First-principles data

compound  space group  method  result
VRuAg2  P4/nmm  r2SCAN  N_3d(E$_{F}$) of V in states/(eV·V atom) 0.59; N_4d(E$_{F}$) of Ru in states/(eV·Ru atom) 0.63; N_4d(E$_{F}$) of Ag in states/(eV·Ag atom) 0.052
SrPdSb  P$\bar{6}$m2  r²SCAN+rVV10  N_4d(E$_{F}$) of Sr in states/(eV·Sr atom) 0.29; N_4d(E$_{F}$) of Pd in states/(eV·Pd atom) 0.35; N_5s(E$_{F}$) of Sb in states/(eV·Sb atom) 0.020; N_5p(E$_{F}$) of Sb in states/(eV·Sb atom) 0.73
Ce2NiN2  I4/mmm  r2SCAN  N_5d(E$_{F}$) of Ce in states/(eV·Ce atom) 0.14; N_4f(E$_{F}$) of Ce in states/(eV·Ce atom) 1.27; N_3d(E$_{F}$) of Ni in states/(eV·Ni atom) 0.22; N_2p(E$_{F}$) of N in states/(eV·N atom) 0.032
Ca$_{3}$Ag$_{4}$Si$_{4}$  Immm  r2SCAN  N_3d(E$_{F}$) of Ca in states/(eV·Ca atom) 0.33; N_4d(E$_{F}$) of Ag in states/(eV·Ag atom) 0.098; N_3p(E$_{F}$) of Si in states/(eV·Si atom) 0.63
YNiRh  Imma  r2SCAN  N_4d(E$_{F}$) of Y in states/(eV·Y atom) 0.52; N_3d(E$_{F}$) of Ni in states/(eV·Ni atom) 1.04; N_4d(E$_{F}$) of Rh in states/(eV·Rh atom) 0.79
Y$_{4}$PdIn$_{3}$  P4/mmm  r2SCAN  N_4d(E$_{F}$) of Y in states/(eV·Y atom) 0.65; N_4d(E$_{F}$) of Pd in states/(eV·Pd atom) 0.18; N_5s(E$_{F}$) of In in states/(eV·In atom) 0.033; N_5p(E$_{F}$) of In in states/(eV·In atom) 0.26
Hf$_{4}$Ru$_{3}$Zn  Pmmm  r2SCAN  N_5d(E$_{F}$) of Hf in states/(eV·Hf atom) 0.24; N_4d(E$_{F}$) of Ru in states/(eV·Ru atom) 0.11; N_3d(E$_{F}$) of Zn in states/(eV·Zn atom) 0.006
CrPd$_{3}$Pt$_{12}$  P4/mmm  r2SCAN  N_3d(E$_{F}$) of Cr in states/(eV·Cr atom) 1.47; N_4d(E$_{F}$) of Pd in states/(eV·Pd atom) 1.70; N_5d(E$_{F}$) of Pt in states/(eV·Pt atom) 1.57
Sr2Ag4Ga3Ge  P-4m2  r2SCAN  N_4d(E$_{F}$) of Sr in states/(eV·Sr atom) 0.45; N_4d(E$_{F}$) of Ag in states/(eV·Ag atom) 0.072; N_4s(E$_{F}$) of Ga in states/(eV·Ga atom) 0.062; N_4p(E$_{F}$) of Ga in states/(eV·Ga atom) 0.63; N_4s(E$_{F}$) of Ge in states/(eV·Ge atom) 0.053; N_4p(E$_{F}$) of Ge in states/(eV·Ge atom) 0.42
Ag$_{2}$Sn  I4/mmm  r2SCAN  N_4d(E$_{F}$) of Ag in states/(eV·Ag atom) 0.054; N_5s(E$_{F}$) of Sn in states/(eV·Sn atom) 0.073; N_5p(E$_{F}$) of Sn in states/(eV·Sn atom) 0.52
V$_{3}$Cu$_{2}$N  P4$_{1}$32  r2SCAN  N_3d(E$_{F}$) of V in states/(eV·V atom) 1.25; N_3d(E$_{F}$) of Cu in states/(eV·Cu atom) 0.26; N_2p(E$_{F}$) of N in states/(eV·N atom) 0.10
Ag5Al6  C2/m  r2SCAN  N_4d(E$_{F}$) of Ag in states/(eV·Ag atom) 0.050; N_3p(E$_{F}$) of Al in states/(eV·Al atom) 0.27